Simulation summary

ZrTa4C5 [R-3m], neutral C vacancy (site 2 of 3), 40-atom cell | DFT-r2SCAN | mean outward relaxation of the nearest neighbours around the defect 0.056 angstrom | largest displacement of a host atom 0.074 angstrom
hexagonal CaCu5 intermetallic [P6/mmm], neutral Cu vacancy defect (Vac_Cu) (8-fold site), 36-atom cell | DFT-PBEsol | mean outward relaxation of the nearest neighbours around the defect -0.002 angstrom | largest displacement of a host atom 0.037 angstrom
SrCuP [P63/mmc], neutral Sr vacancy, 24-atom cell | DFT-r2SCAN | mean outward relaxation of the nearest neighbours around the defect -0.021 angstrom | largest displacement of a host atom 0.075 angstrom
Mg2GeSiO6 [R3], neutral O vacancy (site 1 of 2), 40-atom cell | DFT-PBEsol | mean outward relaxation of the nearest neighbours around the defect -0.015 angstrom | largest displacement of a host atom 0.226 angstrom
triclinic SSb6Te8 [P-1], neutral Sb vacancy defect (Vac_Sb) (next to 6 Te), 30-atom cell | PBE+D3(BJ) | mean outward relaxation of the nearest neighbours around the defect -0.123 angstrom | largest displacement of a host atom 0.209 angstrom
cubic niobium iron antimonide (NbFeSb) [F-43m], neutral Fe vacancy defect (Vac_Fe), 24-atom cell | DFT-PBE | mean outward relaxation of the nearest neighbours around the defect -0.051 angstrom | largest displacement of a host atom 0.094 angstrom
tetragonal titanium sulfide (TiS2) [I4_1/amd], neutral S vacancy defect (Vac_S), 24-atom cell | DFT-PBEsol | mean outward relaxation of the nearest neighbours around the defect 0.292 angstrom | largest displacement of a host atom 0.344 angstrom
tetragonal Hf2CoCu intermetallic [P4/mmm], neutral Hf vacancy defect (Vac_Hf), 32-atom cell | DFT-PBEsol | mean outward relaxation of the nearest neighbours around the defect 0.142 angstrom | largest displacement of a host atom 0.263 angstrom
WMo3S8 [Pmm2], neutral S vacancy (site 1 of 4), 24-atom cell | PBE+D3(BJ) | mean outward relaxation of the nearest neighbours around the defect -0.031 angstrom | largest displacement of a host atom 0.041 angstrom
WMoS2Se2 [P-6m2], neutral Se vacancy, under -1.5% of biaxial strain in the (0001) plane (on the ordered crystal's own axes), 24-atom cell | PBE+D3(BJ) | mean outward relaxation of the nearest neighbours around the defect -0.050 angstrom | largest displacement of a host atom 0.067 angstrom
rhombohedral ordered Ge0.125Si0.875 [R3], neutral Ge-on-Si antisite (Ge_Si) (site 2 of 3), 32-atom cell | DFT-PBEsol | mean outward relaxation of the nearest neighbours around the defect 0.051 angstrom | largest displacement of a host atom 0.072 angstrom
orthorhombic magnesium vanadium chromium oxide (MgVCrO4) [Imma], neutral Mg vacancy defect (Va_Mg), 28-atom cell | DFT-PBEsol | mean outward relaxation of the nearest neighbours around the defect 0.080 angstrom | largest displacement of a host atom 0.089 angstrom